Computed values

The recoil ejection of Si from the surface of dimerized Si(100) (2×1) with a single Br chemisorbed on every dimer atom (Si launched straight out along the surface normal, E_recoil = 17.93 eV, 4×Si-Si bonds, 3.31 Å under the highest atom, A = 1.18 nm², T = 0 K, one run) was studied in r2SCAN molecular dynamics, where its kinetic energy of the Si along the normal (at 44.91 fs) equals 3.45 eV, its kinetic energy of the Si along the normal (at 55.17 fs) equals 3.55 eV, its kinetic energy of the Si along the normal (at 65.16 fs) equals 3.29 eV, its kinetic energy of the Si along the normal (at 75.88 fs) equals 2.74 eV, its kinetic energy of the Si along the normal (at 87.8 fs) equals 2.21 eV and its kinetic energy of the Si along the normal (at 100.85 fs) equals 1.89 eV.

Within r2SCAN molecular dynamics, the recoil ejection of Si from the surface of amorphous SiO2 with Si-CH3 at a density of 4.1 nm⁻² (Si sitting 5.60 Å below the top atom, 4-fold coordinated to substrate O, one run after a 28.22 eV kick straight out along the normal, lateral cell area 1.45 nm², 0 K) (remark: a learned potential made the glass) is found to have a kinetic energy of the Si along the normal (at 3.97 fs) of 24.08 eV, a kinetic energy of the Si along the normal (at 8.38 fs) of 18.95 eV, a kinetic energy of the Si along the normal (at 12.32 fs) of 16.86 eV, a kinetic energy of the Si along the normal (at 17.44 fs) of 13.07 eV, a kinetic energy of the Si along the normal (at 23.29 fs) of 10.01 eV and a kinetic energy of the Si along the normal (at 30.13 fs) of 6.95 eV.